DFT results

crystal & symmetry & system & theory & remark & result \\
\hline
C5H6N2O5 & P-1, #2 & - & rVV10 & doubtful & electron effective mass m* 6.22 m_e \\
Be4ZnSe5 & I-4m2, #119 & - & HSE06 & - & mass per unit volume 4.541 g/cm^3; avg. NN distance r_NN 2.258 Å; lattice constant a 3.703 Å; c-axis lattice parameter 26.48 Å; average nearest-neighbor distance at the 4-coordinate Se site 2.278 Å \\
Mn5Al6 & Immm, #71 & - & PBEsol & without LO-TO splitting & maximum zone-center phonon frequency (no LO-TO splitting) 382 cm^-1 \\
Ca2PbCl6 & P-31m, #162 & -1.5% equibiaxial strain in (0001) & SOGGA11-X & - & calculated band gap E_g 6.7 eV \\
CuHgScTe3 & Cm & - & PBEsol & doubtful & hole eff. mass (directional harmonic avg.) 0.347 m_e \\
Pb4H6Cl10Si4 & P-1, #2 & uniaxial strain ∥ [100]: -3.6% & GLLB-SC & doubtful & hole eff. mass (directional harmonic avg.) 7.058 m_e \\
CuGaOSe & P3m1 & at 10 GPa & r2SCAN & - & lattice constant a 3.507 Å; c-axis lattice parameter 5.760 Å; mass per unit volume 6.176 g/cm^3; avg. NN distance r_NN 1.987 Å; minimum first-shell distance around Se 2.297 Å; maximum first-shell Se–neighbour separation r_max 2.369 Å \\
WRh2 & I4/mmm, #139 & - & HSE06 & - & Debye temperature from elastic constants 424.9 K \\
NbNi2Fe & P4/mmm, #123 & - & PBEsol & - & volume 12 Å3/atom \\
In5Ga2AlN8 & P3m1, #156 & shear strain of +3.38% between the [1-100] and [11-20] directions & PBEsol & - & E_strain 3.246 meV per atom; σ_shear 2.234 GPa \\
Ca3HfTiO7 & I4mm, #107 & pressurized to 12 GPa & r2SCAN & - & electron effective mass m* 0.66 m_e \\
C2H10N2O5 & P21212 & at 2 GPa & r2SCAN+D3(BJ) & - & electron effective mass m* 1.68 m_e \\
Ba2Ag6In & P-3m1, #164 & - & PBEsol & - & volume 24 Å3/atom \\
C10H12O8 & P-1, #2 & pressurized to 1 GPa & LDA & doubtful & electron effective mass m* 5.29 m_e \\
α-Zn2V2O7 & C2/c & - & r2SCAN & - & hole eff. mass (directional harmonic avg.) 2.102 m_e \\
Ga4NP2As & P3m1, #156 & P3m1 ordering, 10% unlike pairs & HSE06 & doubtful: it includes the strain energy of another functional's geometry & energy difference ΔE with respect to the P3m1 arrangement having 20% dissimilar-atom pairs -1.181 meV per atom \\